Simulation summary

Compound & Symmetry & System & Method & Remark & Result \\
\hline
HfTa$_{2}$NbC$_{4}$ & I4/mmm, tetragonal & - & DFT (PBE) & - & N(E) within ~0.2 eV of E$_{F}$ 0.286 states/eV per atom \\
ordered GaP$_{0.4}$As$_{0.6}$ & I-4m2, tetragonal & under uniaxial strain of -0.5% in the [100] direction & DFT (PBE) & - & volume per atom 22 Å³/atom \\
Mo$_{2}$PtAg & Pmm2, orthorhombic & under uniaxial strain of -3.6% in the [010] direction & vdW-DF-cx & - & N(E) within ~0.2 eV of E$_{F}$ 0.543 states/eV per atom \\
Hf$_{2}$ZrSiO$_{8}$ & Pmm2, orthorhombic & - & DFT (PBE) & - & theoretical band-gap energy 1.7 eV \\
Sb2SeTe2 & - & sheet & r2SCAN meta-GGA & - & CBM depth below vacuum 4.2 eV \\
CrFeCl$_{4}$ & Cm, monoclinic & under biaxial strain of +2.4% in the (001) plane & DFT (PBE) & - & N(E) within ~0.2 eV of E$_{F}$ 0.586 states/eV per atom; spin polarisation near the Fermi level -62.28 %; maximum atom-resolved spin moment 3.529 μB \\
Si$_{2}$N$_{2}$O & Cmc2$_{1}$, orthorhombic & under biaxial strain of -1% in the (100) plane & PBE0@PBE & - & theoretical band-gap energy 7.4 eV \\
ZrMoCl$_{4}$ & P2/m, monoclinic & - & MACE-MPA-0 (machine-learned potential) & doubtful: it includes the strain energy of another functional's geometry & ΔH$_{f}$ -1.1 eV per atom \\
LiGaSe$_{2}$ & Ibam, orthorhombic & - & BLYP & doubtful: it includes the strain energy of another functional's geometry & ΔH$_{f}$ -0.8 eV per atom \\
LaLuY$_{2}$O$_{6}$ & Pm, monoclinic & -3% strain along the [010] axis, no transverse cell relaxation & r2SCAN meta-GGA & doubtful & effective mass of electrons 1.17 mₑ \\
Mn$_{2}$PbSn$_{2}$O$_{8}$ & C2, monoclinic & - & r2SCAN meta-GGA & - & maximum atom-resolved spin moment 1.810 μB \\
HfSSe & P3m1, trigonal & - & HSE06 hybrid DFT & - & theoretical min. direct gap 2.392 eV \\